Task: estimate the PET-MAD-S 1.6+D3(BJ) (machine-learned potential) result for Ca2NF (space group P-3m1).
Answer: modulus of rigidity (Hill average) 33.76 GPa, isotropic Young's modulus in the Voigt–Reuss–Hill (VRH) scheme 87.87 GPa, elastic stiffness coefficient c<sub>11</sub> 149.9 GPa, elastic stiffness coefficient c<sub>12</sub> 49.06 GPa, elastic stiffness coefficient c<sub>13</sub> 19.96 GPa and elastic stiffness coefficient c<sub>33</sub> 186.0 GPa

Task: estimate the MACE-MPA-0 (machine-learned potential) result for NaYZr<sub>2</sub>O<sub>6</sub> (space group Fm-3m, #225).
Answer: modulus of rigidity (Hill average) 73.26 GPa, isotropic Young's modulus in the Voigt–Reuss–Hill (VRH) scheme 191.7 GPa and total energy with respect to the Amm2 structure 191.9 meV/atom

Task: estimate the PET-OMat-S (machine-learned potential) result for ZrFe<sub>6</sub>Si<sub>6</sub> (space group P6/mmm, #191) (remark: not the ground state).
Answer: modulus of rigidity (Hill average) 91.34 GPa, isotropic Young's modulus in the Voigt–Reuss–Hill (VRH) scheme 234.8 GPa, elastic stiffness coefficient c<sub>11</sub> 282.5 GPa, elastic stiffness coefficient c<sub>12</sub> 152.8 GPa, elastic stiffness coefficient c<sub>13</sub> 97.33 GPa and elastic stiffness coefficient c<sub>33</sub> 386.3 GPa

Q: What does MACE-MPA-0 (machine-learned potential) give for hcp Rb (space group P63/mmc)?
A: The modulus of rigidity (Hill average) is 0.80 GPa, the isotropic Young's modulus in the Voigt–Reuss–Hill (VRH) scheme is 2.22 GPa, the elastic stiffness coefficient c<sub>11</sub> is 4.17 GPa, the elastic stiffness coefficient c<sub>12</sub> is 2.79 GPa, the elastic stiffness coefficient c<sub>13</sub> is 2.72 GPa and the elastic stiffness coefficient c<sub>33</sub> is 5.79 GPa.
Experimentally, Rb (bcc, Im-3m) has a shear modulus of 0.91 GPa and a Young's modulus of 2.35 GPa.

Task: estimate the PBEsol result for Sr2InPO6 (space group Fm-3m).
Answer: modulus of rigidity (Hill average) 97.56 GPa, isotropic Young's modulus in the Voigt–Reuss–Hill (VRH) scheme 247.1 GPa, elastic stiffness coefficient c<sub>11</sub> 309.1 GPa, elastic stiffness coefficient c<sub>12</sub> 109.8 GPa and elastic stiffness coefficient c<sub>44</sub> 96.21 GPa

Task: estimate the MACE-MPA-0 (machine-learned potential) result for MgNiO<sub>2</sub> (space group P-3m1, #164).
Answer: modulus of rigidity (Hill average) 105.6 GPa, isotropic Young's modulus in the Voigt–Reuss–Hill (VRH) scheme 262.1 GPa, highest Γ-point phonon frequency of the simulation cell 570.3 cm^-1, ΔE vs. P3m1 order -2.667 meV/atom, isotropic Poisson ratio (VRH) 0.241 and polycrystalline longitudinal elastic wave velocity v<sub>l</sub> 7.919 km/s

Q: What does PBEsol give for wurtzite LiBr (space group P63mc)?
A: The modulus of rigidity (Hill average) is 6.06 GPa, the isotropic Young's modulus in the Voigt–Reuss–Hill (VRH) scheme is 16.58 GPa, the elastic stiffness coefficient c<sub>11</sub> is 29.08 GPa, the elastic stiffness coefficient c<sub>12</sub> is 17.63 GPa and the elastic stiffness coefficient c<sub>13</sub> is 16.23 GPa.
As measured, LiBr (NaCl structure, Fm-3m) has a shear modulus of 15.02 GPa (polycrystal, 298 K, Voigt-Reuss-Hill average of single-crystal constants, from single-crystal elastic constants) and a Young's modulus of 37.67 GPa (polycrystal, 298 K, Voigt-Reuss-Hill average of single-crystal constants, from single-crystal elastic constants).

Q: What does PET-MAD-S 1.6 (machine-learned potential) give for In<sub>4</sub>GaP<sub>3</sub>Sb<sub>2</sub> (space group R3m, #160)?
A: The modulus of rigidity (Hill average) is 25.45 GPa, the isotropic Young's modulus in the Voigt–Reuss–Hill (VRH) scheme is 65.94 GPa, the elastic stiffness coefficient c<sub>11</sub> is 86.53 GPa, the elastic stiffness coefficient c<sub>12</sub> is 35.34 GPa, the elastic stiffness coefficient c<sub>13</sub> is 32.88 GPa and the elastic stiffness coefficient c<sub>33</sub> is 110.7 GPa.